Q: What does r2SCAN+rVV10 give for triclinic C3S8 (P-1, #2)?
A: The dNN(C–C) is 1.37 Å, the first-neighbor distance r(C–S) is 1.65 Å and the dNN(S–S) is 2.06 Å.

Q: What does r²SCAN give for tetragonal BaAg2Ta2O7 (I4/mmm, #139)?
A: The occupation n_2p per O atom is 5.0 and the band center ε_2p − E_VBM of occupied O states is -2.64 eV.

Q: What does r2SCAN+rVV10 give for hexagonal La3CuSiSe7 (P6_3, #173)?
A: The ab-plane hole mass is 1.3 m_e and the c-axis hole effective mass is 5.0 m_e.

Q: What does r2SCAN+U+rVV10 give for rhombohedral CrF3·9H2O (R3, #146)?
A: The magnetization is 0.13 T.

Q: What does r²SCAN give for monoclinic CsC2N5 (C2/c, #15)?
A: The electric field gradient Vzz at Cs is 5.12 ×10²¹ V/m², the electric field gradient asymmetry η at the cesium nucleus is 0.12, the absolute value of the nuclear quadrupole coupling constant of cesium is 0.425 MHz and the max. NQR freq. (Cs) is 0.091 MHz.

Q: What does r2SCAN+U+rVV10 give for triclinic ordered Rb0.5Na0.5CoCl4 (P1, #1)?
A: The magnetic moment is 0.00 Bohr magnetons per atom.

Q: What does r²SCAN give for monoclinic Li2PbSiSeS3 (Cm, #8)?
A: The first-neighbor distance r(Si–S) is 2.13 Å, the first-neighbor distance r(Si–Se) is 2.28 Å, the first-neighbor distance r(Li–S) is 2.44 Å and the first-neighbor distance r(Pb–S) is 2.99 Å.

Q: What does r²SCAN give for monoclinic Ba3WO6 (C2/m, #12)?
A: The energy offset between the first and second valence bands is 0.18 eV.

Task: estimate the r²SCAN result for tetragonal CoRuZnGa (I-4m2, #119).
Answer: absolute value of the nuclear quadrupole coupling constant of ruthenium 14.3 MHz, max. NQR freq. (Ru) 4.28 MHz, electric field gradient Vzz at Zn -1.80 ×10²¹ V/m², electric field gradient asymmetry η at the zinc nucleus 0.00, absolute value of the nuclear quadrupole coupling constant of zinc 5.32 MHz and max. NQR freq. (Zn) 1.60 MHz

Task: estimate the r²SCAN result for cubic perovskite RbCaH3.
Answer: electric field gradient Vzz at Rb 0.00 ×10²¹ V/m², electric field gradient Vzz at Ca 0.00 ×10²¹ V/m², electric field gradient Vzz at H 0.42 ×10²¹ V/m², electric field gradient asymmetry η at the hydrogen nucleus 0.00, absolute value of the nuclear quadrupole coupling constant of hydrogen 0.029 MHz and max. NQR freq. (H) 0.022 MHz

Task: estimate the r²SCAN result for monoclinic Li4Ca3Ge2N6 (C2/m, #12).
Answer: density of states effective mass for electrons 1.8 m_e, CB effective density of states at 300 K 5.8e+19 per cm³, energy distance from the lowest conduction band to the next 0.75 eV, effective hole mass 1.1 m_e, hole DOS mass mdh 2.0 m_e and effective DOS Nv (T = 300 K) 7.3e+19 per cm³

Q: What does r²SCAN give for NaAgC2 (P4/mmm)?
A: The second-order elastic constant C11 is 44.3 GPa, the second-order elastic constant C12 is 13.9 GPa, the second-order elastic constant C13 is 4.2 GPa, the second-order elastic constant C33 is 373 GPa, the second-order elastic constant C44 is 3.3 GPa and the second-order elastic constant C66 is 15.6 GPa.